First-principles data

Formula  System  Theory  Remark  Result
the gas-phase reaction Ge(NMe2)3(OH) → Ge(NMe2)3 + OH  -  a collision-limit estimate on CCSD(T)//PBE0-D3(BJ)  not checked against measurements  upper limit of log10 k∞ (k∞ in s⁻¹) at 200 °C -30.1; upper limit of log10 k∞ (k∞ in s⁻¹) at 300 °C -21.7; upper limit of log10 k∞ (k∞ in s⁻¹) at 400 °C -15.9
bare Co(0001) slab  bis(cyclopentadienyl)cobalt adsorbed on a full inhibitor layer of (dimethylamino)trimethylsilane (bound by SiMe3(NMe2) → SiC5H14N* + ½ H2; 2.0 per nm²), less one molecule per cell,, in-plane cell area 1.47 nm², pressure of the gas 10 Pa  transition-state theory on r2SCAN+rVV10  not checked against measurements; with estimated vibrations  log10(θ) at adsorption-desorption equilibrium for the intact molecule, 250 °C, reactions ignored -2.4